Simulation summary

* ordered Hf₀.₅Ti₀.₅Si (P2₁/m, No. 11), substitutional antimony on the silicon site (next to 4 Hf, 2 Si and 3 Ti), 1 in 16: r2SCAN meta-GGA (remark: doubtful: the average over energy may be far from the value at the Fermi level itself, and can even change the other way) DOS within ~0.4 eV of EF 0.348 states/eV per atom